Calculated properties

Crystal	Symmetry	Case	Method	Remark	Result
thermal ALD of Rh on Rh(100) from RhCp(CO)2, then H2O	-	doses: 10 Pa for 2 s then 100 Pa for 10 s, with 5 s purges	a mean-field microkinetic model on optB88-vdW//rev-vdW-DF2 (worse than guessing on published processes)	this model missed its lab check; the precursor already loosens a ligand as it lands; the model has no sink for the precursor's carbon, so any that stays limits growth; saturation is unsure, as dense layers rebuild the surface; no growth of Rh, with solid C favoured; that may be false, as this functional puts deposition too far uphill	net Rh deposition per ALD cycle at 100 °C 0.00 atoms/nm²
amorphous In-Ga-Zn oxide (In:Ga:Zn = 3:1:1)	-	In atom (bonded to 6 O; 3.68 Å from the defect) at an O vacancy (charge 0; the missing O was bonded to 2 In and 2 Zn; nearest metals Zn at 1.4 Å, Zn at 1.5 Å, In at 2.4 Å, In at 2.6 Å and Zn at 3.6 Å)	r2SCAN meta-GGA	such values missed their lab check, which had only other elements; a learned potential made the glass	C_Q (e²qQ/h) of ¹¹⁵In 171 MHz; electric-field-gradient (EFG) asymmetry η 0.58
aqueous conversion of [Co(C3H4N2)2(OH)(H2O)3]⁺ (octahedral, quartet, ligand bound by 2 ring N, protonated at ring N ×2) to [Co(C3H4N2)2(OH)(H2O)2]⁺ (trigonal bipyramidal, quartet, ligand bound by 2 ring N, protonated at ring N ×2)	-	balanced by liquid water; ligand, in any protonation state: pyrazole	r2SCAN-D4/SMD//B3LYP-D4 with no outer waters	not checked against measurements	standard Gibbs energy difference (products − reactants) at 25 °C -5.1 kJ mol⁻¹
β-Si<sub>3</sub>N<sub>4</sub>(0001) at surface densities of 6.0 F nm⁻² and 6.0 NH nm⁻²	-	etch step (*N)SiF3 + HCl(g) → *NH + SiClF3(g) (HCl breaking the last Si-N back bond; once the site has reacted with 2 HF), 1.50 nm² cell	r2SCAN+rVV10	one edge is a state of the slab's back	energy of the highest occupied state of the initial slab, referenced to vacuum -6.38 eV; E<sub>LUMO</sub> − E<sub>vac</sub> of the slab before reaction -1.76 eV; vacuum-aligned highest occupied level of the product slab, free of gaseous products -6.07 eV; vacuum-referenced energy of the slab's lowest unoccupied state after reaction and desorption of any volatile product -1.47 eV
β-silicon carbide	-	B on the C site, net spin 1 μB at charge 0 and 0 μB at charge -1	HSE06 hybrid DFT	such values missed their lab check	full width at half maximum of the emission band at 0 K for electron capture at charge 0 0.45 eV
Si(001)–Al<sub>2</sub>O<sub>3</sub> interface	-	Al atom (bonded to 5 O at 1.86 to 1.98 Å; 1.8 Å from the defect's centre; 4.8 Å into the amorphous Al2O3 from the interface) at an O vacancy (charge 0; 4.3 Å into the amorphous Al2O3 from the interface) in a stack	PBEsol ΔSCF on HSE06 geometries	atoms' shifts narrowly missed their lab check; one small model of the interface; the frozen core made Al's shifts 12% off in test molecules	Al 2p XPS peak shift toward higher binding energy from the average position inside the amorphous Al<sub>2</sub>O<sub>3</sub> before the defect is introduced -0.70 eV; initial-state part of ΔE<sub>B</sub>(Al 2p) w.r.t. the mean E<sub>B</sub> of interior sites in amorphous Al<sub>2</sub>O<sub>3</sub> with the defect absent -0.15 eV; final-state contribution to the Al 2p core-level shift relative to the mean line inside defect-free amorphous Al<sub>2</sub>O<sub>3</sub> -0.55 eV
rutile GeO2	P42/mnm	Hg on Ge's site, charge +1, spin 1/2, about D2h symmetry, nucleus: Hg with 6 O at 2.00 to 2.08 Å, part of the defect and with the most spin	HSE06 hybrid DFT	the isotropic part lacks core polarization	principal ¹⁹⁹Hg hyperfine coupling smallest in magnitude -774 MHz; principal ¹⁹⁹Hg hyperfine coupling of middle magnitude -1139 MHz; largest-magnitude principal value of the ¹⁹⁹Hg hyperfine tensor -1249 MHz
a single Na adatom on bare monoclinic ZrO2(-111)	-	-	HSE06//r2SCAN+rVV10	the same calculation in r2SCAN+rVV10 missed its lab check on barriers	lowest hopping diffusion barrier 0.410 eV; hopping diffusion barrier along the second easiest direction 0.498 eV
HCN adsorbed on Al/Cu-terminated θ-CuAl2(101)	-	-	optB88-vdW//rev-vdW-DF2	the same calculation in rev-vdW-DF2 missed its lab check on binding energies	free energy of adsorption with harmonic vibrational contributions at 200 °C and 10 Pa -0.26 eV; free energy of adsorption with harmonic vibrational contributions at 300 °C and 10 Pa 0.00 eV; free energy of adsorption with harmonic vibrational contributions at 400 °C and 10 Pa 0.26 eV
gaseous PdF(acac)	-	name: (acetylacetonato)fluoropalladium	ωB97M-V//ωB97X-D3(BJ)	-	contribution of palladium 4d atomic orbitals to the molecular orbital holding the excess electron in the relaxed anion 61 %; contribution of oxygen 2p atomic orbitals to the molecular orbital holding the excess electron in the relaxed anion 13 %; contribution of fluorine 2p atomic orbitals to the molecular orbital holding the excess electron in the relaxed anion 11 %; contribution of palladium 5s atomic orbitals to the molecular orbital holding the excess electron in the relaxed anion 5 %; fraction of the excess-electron orbital not spanned by the occupied free-atom shells at the anion equilibrium geometry 7 %; RMS radius of the excess-electron orbital in the relaxed anion 1.6 Å
bare C54-TiSi2(001)	-	surface Ti atom (bonded to 7 Si, and to N of the adsorbate; 0.1 Å above the adsorbate-free surface's top heavy atom; one of 2 alike) beside intact adsorbed Zr(NMe2)4, coverage 0.64 per nm²	r2SCAN ΔSCF on r2SCAN+rVV10 geometries	its lab check passed, but had no case like this; the thin slab distorts; the surface is metastable, as it has a lower form; its calibration, in a metal, may not carry over; a bond of the surface opens	Ti 2p3/2 core-level binding energy relative to E<sub>F</sub> (calibrated against one experimental peak) 454.07 eV
protonolysis reaction HfCl<sub>4</sub>(g) + CH<sub>3</sub>CH<sub>2</sub>OH(g) → Hf(CH<sub>3</sub>CH<sub>2</sub>O)Cl<sub>3</sub>(g) + HCl(g)	-	-	PBE0-D3(BJ)//ωB97X-D3(BJ)	the same calculation in ωB97M-V missed its lab check on transition metals' reaction enthalpies	molar reaction enthalpy Δ<sub>r</sub>H at T = 298 K -4.3 kJ mol⁻¹
amorphous In-Ga-Zn-O (In:Ga:Zn = 5:1:6)	-	Zn atom (bonded to 4 O at 1.96 to 2.05 Å), defect-free, quenched sample 7	r2SCAN meta-GGA	such values missed their lab check; a learned potential made the glass	⁶⁷Zn quadrupolar coupling constant C_Q 23.1 MHz; electric-field-gradient (EFG) asymmetry η 0.37
SiH<sub>3</sub> on Br-precovered Mo(321) (6.3 Br/nm²)	-	1.11 nm² cell	optB88-vdW//rev-vdW-DF2	the same calculation in rev-vdW-DF2 missed its lab check on clean surfaces; the layer rearranges into a higher form than its reference, and a lower one may exist	formation energy with SiH<sub>4</sub>(g) and H<sub>2</sub>(g) as reference states -1.37 eV; change in adsorption energy relative to the clean surface (positive = weaker binding) 0.87 eV
InMe3 adsorbed on Si(111), with one F on each top Si atom	-	coverage 0.87 per nm², intact	r2SCAN+rVV10	an idealized termination	net atoms-in-molecules (Bader) charge on the adsorbate 0.03 e; adsorption-induced vacuum level shift 0.11 eV
indium gallium oxide (amorphous, 1 In per 5 Ga)	-	O atom (bonded to 3 Ga at 1.81 to 2.01 Å), defect-free, quenched sample 8	r2SCAN meta-GGA	such values missed their lab check; a learned potential made the glass	¹⁷O quadrupole coupling constant (C_Q) 5.18 MHz; electric-field-gradient (EFG) asymmetry η 0.33
A-type lanthanum oxide	-	N on the O site neighboring Zr on the La site, charge +1, spin 1/2, on the O site with 6 La at a mean 2.73 Å, about C1 symmetry, nucleus: Zr with 5 O at 2.05 to 2.22 Å and 1 N at 2.34 Å, part of the defect, 2.34 Å from the atom with the most spin	PBEsol on HSE06 geometries	this charge is never the stable one	⁹¹Zr quadrupole coupling constant C<sub>Q</sub> -45.6 MHz; N↑ − N↓ in the atom's Voronoi cell -0.013 electrons
reaction Cu(P(CH3)3)(Cp)* + H* → Cu(P(CH3)3)* + CpH* on Al/Cu-terminated η2-CuAl(001) (axes b < c < a)	-	-	rev-vdW-DF2	this method puts whole depositions too far uphill	reaction energy at infinite separation of the adsorbed species -1.02 eV
TaN	P-6m2	free-standing 0.72 nm thick (0001) film, 5 atomic layers, both faces Ta-terminated, with 6.7 H atoms/nm² adsorbed in an ordered layer on the top face	r2SCAN meta-GGA	magnetic here, unlike the bulk, perhaps spuriously; functionals differ widely on its moments; not relaxed again in its lowest spin state; another spin state competes	max. site magnetic moment 0.17 μB; minimum local magnetic moment (negative if antiparallel to the largest) 0.00 μB; Σμ_i over all atoms in the 11-atom cell 0.35 μB
hydroxylated α-Al2O3(0001), with 15.3 bridging OH per nm²	-	band of the Al-O stretch of OH bonded to two Al and Zn (one mode per cell) at the reacting site after the step O-SiMe3* + ZnEt2 → O-ZnEt* + SiMe3Et (earlier: SiMe3(NMe2) binds at O-H and loses NMe2 as HNMe2), 1.4 nm² cell	r2SCAN+rVV10	the product may have lower forms	⟨d⟩ of the stretching bonds 1.821 Å; Cartesian interatomic force constant along the bond 9.9 eV/Å²
clean GaAs(110)	-	etch step (*AsCl)(*Cl)GaCl2 → the surface without it + GaCl3(g) (GaCl3 leaving; once the site has reacted with 3 Cl2), 1.35 nm² cell	HSE06-D3(BJ)//r2SCAN+rVV10	not checked against measurements; no saddle was found	E<sub>act</sub> 1.28 eV; overall E<sub>a</sub> (max. rise from any state to a later one, incl. desorption) 1.28 eV
(Al,Gd):HfO<sub>2</sub>, tetragonal P42/nmc, 6.25% Al plus 6.25% Gd cation-site substitution with compensating vacancies on 3.12% of O sites	-	stress-free, one quasi-random Hf28Al2Gd2O62 cell	HSE06 hybrid DFT	not checked against measurements; the tetragonal cell is distorted, and is tetragonal only on average	mean high-frequency relative permittivity 4.28
silanol-terminated SiO<sub>2</sub> (α-cristobalite, (101) face) with 4.9 single ≡Si–OH sites per nm²	-	C atom (in C6H18N3Zr; bonded to 3 H and C; one of 2 alike) of the adsorbed product of the step O-Zr(NEtMe)3* + NH3 → O-Zr(NH2)(NEtMe)2* + HNEtMe (earlier: Zr(NEtMe)4 binds at O-H and loses NEtMe as HNEtMe), coverage 0.61 per nm²	HSE06 ΔSCF on r2SCAN+rVV10 geometries	not checked against measurements; the product may have lower forms	C 1s CLS referenced to C bonded to 3 H and C in the free Zr(NEtMe)4 molecule -0.29 eV
hydroxylated rutile SnO<sub>2</sub>(110) (OH_t 4.7 nm⁻², OH_br 4.7 nm⁻²)	-	C atom (in C2H3O2; bonded to 2 O and C) of the adsorbed product of the step OH* + AcOH → OAc* + H2O, coverage 0.78 per nm²	r2SCAN+rVV10	the product may have lower forms	d<sub>min</sub>(C–O) 1.24 Å; distance from C to its farthest bonded O neighbor 1.30 Å; C–C bond length 1.50 Å; vertical distance above the highest heavy atom of the adsorbate-free surface 1.1 Å
Ru/o-Hf<sub>0.5</sub>Zr<sub>0.5</sub>O<sub>2</sub>/Ru stack in short circuit ((111)-oriented Pca2_1 film, (0001)-oriented metal)	-	6 cation planes thick, ordered alloy, hcp Ru strained to fit the film, abrupt single-domain model, polarization counted from cubic fluorite, with Al in place of the metal of the electrode's first plane at its top interface, polarized toward the top interface, planes counted from the interface that the polarization points away from	r2SCAN+rVV10	not checked against measurements	layer-resolved density of states at E<sub>F</sub> for cation layer 1 0.076 per eV per cation; layer-resolved density of states at E<sub>F</sub> for cation layer 2 0.0045 per eV per cation; layer-resolved density of states at E<sub>F</sub> for cation layer 3 0.00024 per eV per cation; layer-resolved density of states at E<sub>F</sub> for cation layer 4 0.00020 per eV per cation; layer-resolved density of states at E<sub>F</sub> for cation layer 5 0.0041 per eV per cation; layer-resolved density of states at E<sub>F</sub> for cation layer 6 0.098 per eV per cation
rhodium silicide	P2<sub>1</sub>3	free-standing [100] NW (diameter 1.69 nm), 82 atoms per repeat, as Rh41Si41	r2SCAN meta-GGA	partly reconstructed from the ideal cut	average bond length change upon relaxation from the ideal cut -0.7 %; maximum wire width measured from nucleus to nucleus 16.2 Å
InGaZnO<sub>4</sub> (R3m) with [Ta_Zn] = 7.7×10²⁰ cm⁻³ (6.25% of all Zn sites)	-	crystal with Ga and Zn in separate layers, periodic array of neutral dopants, at the undoped r2SCAN lattice, site symmetry m, no spin-orbit coupling	LAK on r2SCAN geometries	not checked against measurements	root-mean-square matrix element for electron scattering by dopants, multiplied by the cell volume, at wavevector transfer 0.60 Å⁻¹ and 1.09 eV from the band edge 31 eV Å³
gas-phase protolysis B(CH3)3 + CH3C(O)OH → B(CH3)2(OC(CH3)(O)) + CH4	-	-	transition-state theory with Eckart tunneling on CCSD(T)//ωB97X-D3(BJ)	the same calculation in ωB97M-V missed its lab check on rates	log10 of the bimolecular rate constant in cm³/(molecule·s) at 100 °C (high-pressure limit) -20.1; log10 of the bimolecular rate constant in cm³/(molecule·s) at 200 °C (high-pressure limit) -19.2; log10 of the bimolecular rate constant in cm³/(molecule·s) at 300 °C (high-pressure limit) -18.5; log10 of the bimolecular rate constant in cm³/(molecule·s) at 400 °C (high-pressure limit) -18.0
Ge-centred dangling bond with Si₂Ge back-bonds near the SiO<sub>2</sub>/Si<sub>0.75</sub>Ge<sub>0.25</sub>(001) interface with Si<sub>0.75</sub>Ge<sub>0.25</sub> at its own relaxed lattice constant	-	1.4 Å into the Si0.75Ge0.25 from interface 1, total charge 0, reaction: Ge• + HF → Ge-F + H	HSE06 hybrid DFT	one path at one site in one model; the released atom ends up bonded, not free; not checked against measurements	energy barrier from the initial state to the transition state 1.76 eV; activation energy for the reverse reaction, E<sub>a</sub>,r 1.08 eV; energy change of the reaction (products minus reactants) 0.68 eV
indium gallium oxide (amorphous, 1 In per 1 Ga)	-	Ga atom (bonded to 4 O; 3.32 Å from the defect) at an O vacancy holding two H (charge 0; as two H on metals; the missing O was bonded to 3 In and 1 Ga; nearest metals In at 1.9 Å, In at 2.1 Å, Ga at 2.4 Å, In at 2.5 Å and In at 3.9 Å)	HSE06 on r2SCAN geometries	such values missed their lab check; a learned potential made the glass	⁷¹Ga quadrupole coupling C_Q (eQV_zz/h) -27.3 MHz
zirconium silicate	I4<sub>1</sub>/amd	Rh on the Si site	DD-RSH-CAM	less sure for a partly filled d or f shell; a charge may not be stable	(-3/-4) charge transition level above the VBM 7.23 eV; (-3/-4) charge transition level below the CBM 0.77 eV
InGaZnO<sub>4</sub> quenched into the amorphous state at 270 K ps⁻¹	-	O atom (bonded to 2 Ga; to 2 Ga and 1 Zn without the defect; 2.06 Å from the defect) at interstitial H (charge -1; as a hydroxyl; nearest metals Zn at 2.3 Å, Zn at 2.4 Å, In at 3.0 Å, Ga at 3.0 Å and In at 3.0 Å)	HSE06 on r2SCAN geometries	such values missed their lab check; a learned potential made the glass; metals trap two of the electrons, and in HSE06 such forms are almost never as stable as charge +1	¹⁷O quadrupole coupling constant (C_Q) -5.69 MHz